transition-state theory on optB88-vdW//r2SCAN+rVV10 (no better than guessing on published processes) run on clean Mo(110) vs. amorphous TiO2 with 4.1 OH/nm², initial uptake of bis(acetylacetonato)dioxomolybdenum with no inhibitor, partial pressure of the precursor: 10 Pa (remark: r2SCAN+rVV10 missed its lab check on sticking probabilities; first steps on ideal surfaces, not a film's selectivity; one patch of a glass that a learned potential made; this approach missed its lab check on selectivity; uptake on Mo(110) may be too high) finished: log10[uptake rate on Mo(110) / uptake rate on TiO2] at 150 °C = 0.0, log10[uptake rate on Mo(110) / uptake rate on TiO2] at 250 °C = 0.0, log10[uptake rate on Mo(110) / uptake rate on TiO2] at 350 °C = 0.3